According to GGA-PBEsol, Mg4S2SeTe (space group P3m1) (+2% biaxial strain in the (0001) plane, other dimensions held) has an E$_{strain}$ of 6.753 meV/atom and an average in-plane normal stress (+ tensile, − compressive) of 2.033 GPa.
According to PET-OMat-S (machine-learned potential), ε-Ti2N (space group P42/mnm) (-4.5% uniaxial strain along [001]) has an E$_{strain}$ of 29.07 meV/atom and a tension-positive uniaxial stress of -17.77 GPa.
At the GGA-PBEsol level, indium monoantimonide (InSb) (-1.6% biaxial strain parallel to (110)) shows an E$_{strain}$ of 5.341 meV/atom and an average in-plane normal stress (+ tensile, − compressive) of -1.365 GPa.
According to r²SCAN, trigonal Be$_3$Hg$_3$SeTe$_5$ (space group P3m1, No. 156) ([0001] axis strained uniaxially by +2%) has an E$_{strain}$ of 3.082 meV/atom and a tension-positive uniaxial stress of 1.835 GPa.
According to SevenNet-0 (machine-learned potential), orthorhombic NbPt (space group Pmma, No. 51) (sheared by +3% between the [001] and [100] axes) has an E$_{strain}$ of 1.806 meV/atom and a shear stress τ of 1.146 GPa.
At the TM level, TlSe-type InGaTe$_2$ (uniaxial strain ∥ [100]: +3%, transverse dimensions constant) shows an E$_{strain}$ of 2.473 meV/atom and a tension-positive uniaxial stress of 0.990 GPa.
At the MACE-MPA-0 (machine-learned potential) level, tetragonal SrCu$_2$O$_2$ (space group I4$_1$/amd, No. 141) (-1% biaxial strain parallel to (100)) shows an E$_{strain}$ of 1.531 meV/atom and an average in-plane normal stress (+ tensile, − compressive) of -1.667 GPa.
According to PET-OMat-S (machine-learned potential), triclinic Ba$_8$Sn$_3$GeP$_8$ (space group P1, No. 1) (-0.8% biaxial strain parallel to (001)) has an E$_{strain}$ of 0.837 meV/atom and an average in-plane normal stress (+ tensile, − compressive) of -0.537 GPa.